Calculated properties

At the transition-state theory on rev-vdW-DF2//r2SCAN+rVV10 level, the reaction MoH2(C5H5)* + H2 → MoH3* + CpH on hydroxylated monoclinic ZrO2(-111), with 4.5 bridging OH per nm², carrying the product of O-H* + MoCp2H2 → O-MoH2(C5H5)* + CpH (1.33 nm² cell, gas at 10 Pa) (remark: not checked against measurements; the saddle covers only part of the step) shows a log10(r_net / s⁻¹) per site at 150 °C, competing reactions neglected of -12.6, a log10(r_net / s⁻¹) per site at 250 °C, competing reactions neglected of -8.8, a log10(r_net / s⁻¹) per site at 350 °C, competing reactions neglected of -6.2 and a log10(r_net / s⁻¹) per site at 450 °C, competing reactions neglected of -4.4.
At the transition-state theory on r2SCAN+rVV10 level, the reaction CoCp(CO)2 → Co(CO)2* + C5H5* (CoCp(CO)2 = dicarbonyl(cyclopentadienyl)cobalt) on amorphous HfO2 with 6.7 OH/nm² (1.19 nm² supercell, gas pressure 10 Pa) (remark: this method missed its lab check on sticking probabilities; a lower path may exist; one patch of a glass that a learned potential made; the product can fall back, so it assumes a further step that takes 1 s; the saddle may be that of another motion; with estimated vibrations) shows a log10(r_net / s⁻¹) per site at 150 °C, competing reactions neglected of -20.3, a log10(r_net / s⁻¹) per site at 250 °C, competing reactions neglected of -19.0, a log10(r_net / s⁻¹) per site at 350 °C, competing reactions neglected of -18.2 and a log10(r_net / s⁻¹) per site at 450 °C, competing reactions neglected of -17.6.